Q: What does DFT-r2SCAN give for zinc monosulfide (ZnS) (P3m1) ((10-10) biaxial strain, ε∥ = +2%, ε⊥ = 0)?
A: The lowest zone-center optical phonon frequency (negative if imaginary) is 27.89 1/cm.

Task: estimate the r2SCAN+D4 result for SC16 aluminium arsenide.
Answer: computed Eg (direct) 0.787 eV
Experimentally, AlAs (zincblende, F-43m) has a smallest direct gap of 2.95 eV (300 K).